First-principles data

When Y$_{4}$PtAl$_{3}$ in Pmm2, No. 25 is calculated with HSE06 (remark: doubtful: it includes the strain energy of another functional's geometry), the energy of formation is -0.74 eV per atom.
We ran r²SCAN on Ta4MoRuC2N4 in Cm (biaxial ε_∥ = +0.5%, (001) plane) and found that its lattice constant a is 10.28 Å, its lattice constant b is 5.842 Å, its lattice constant c is 5.371 Å, its density is 11.93 g/cm³, its mean distance to the nearest neighbour is 2.046 Å and its shortest distance from Ru to its first shell of neighbours is 2.040 Å.
When LaScAg2Cd2P4 in P3m1 is calculated with vdW-DF-C09 (remark: doubtful: it includes the strain energy of another functional's geometry), the energy of formation is -0.61 eV per atom.
We ran vdW-DF-cx on Ba$_{2}$CdB$_{2}$O$_{6}$ in R$\bar{3}$m, No. 166 and found that its energy of formation is -2.69 eV per atom.